DFT results

formula & symmetry & case & theory & remark & result \\
\hline
BiLuMg$_{2}$O$_{6}$ & R3 & - & MS0 & - & conduction-band effective mass 0.47 mₑ \\
Ni$_{2}$RuTi$_{2}$Si$_{5}$ & P4mm & - & HSEsol & doubtful: it includes the strain energy of another functional's geometry & relative energy E$_{rel}$ (reference: P4/mmm ordering) -6.645 meV per atom \\
RhLa$_{3}$Se$_{2}$ & I4/mmm & - & PET-OMat-S (machine-learned potential) & - & elastic stiffness coefficient c$_{44}$ 22.28 GPa; Poisson's ratio (Hill) 0.306; speed of sound (longitudinal, polycrystalline) 3.899 km/s; aggregate shear-wave velocity V$_{S}$ 2.061 km/s; θ$_{D}$ from elastic constants 225.7 K \\
MgPbSe$_{2}$ & Pmc2$_{1}$ & - & MACE-MPA-0 (machine-learned potential) & - & ΔH$_{f}$ -0.84 eV/atom \\
HfZr2PdNi3Sb4 & Pm & - & SevenNet-l3i5 (machine-learned potential) & - & volume per atom 19.6 Å^3/atom \\
GaAl3SbAs3 & P3m1 & -1.2% biaxial strain in the (0001) plane & hybrid DFT (HSE06) & - & calculated band gap 0.79 eV \\
Ni$_{2}$TaB$_{4}$ & Immm & at 1.5 GPa & r2SCAN+rVV10 & - & electronic density of states near the Fermi level (within about 0.2 eV) 0.366 states/eV per atom \\
AlCuZr & P-62m & - & DFT (r2SCAN) & - & elastic stiffness coefficient c$_{33}$ 192.4 GPa; elastic stiffness coefficient c$_{44}$ 109.5 GPa; Poisson's ratio (Hill) 0.255; speed of sound (longitudinal, polycrystalline) 6.222 km/s; aggregate shear-wave velocity V$_{S}$ 3.568 km/s; θ$_{D}$ from elastic constants 463.5 K \\
MoWTa$_{2}$N$_{4}$ & P3m1 & - & DFT (PBEsol) & - & ΔH$_{f}$ -0.90 eV/atom \\
NiMoNb$_{2}$Ti$_{2}$ & P4mm & +3% biaxial strain in the (110) plane & DFT (r2SCAN) & - & volume per atom 16.1 Å^3/atom \\
Co$_{3}$Ir$_{3}$Mo$_{2}$ & P-6m2 & - & MS2 & - & magnetic moment 0.48 μB per atom \\
WC-type tantalum nitride & - & -2.4% biaxial strain in the (10-10) plane & DFT (PBEsol) & - & electronic density of states near the Fermi level (within about 0.2 eV) 0.039 states/eV per atom; ΔE vs. the undeformed cell 33.28 meV per atom; average of the two in-plane principal stresses (tension taken as positive) -21.80 GPa \\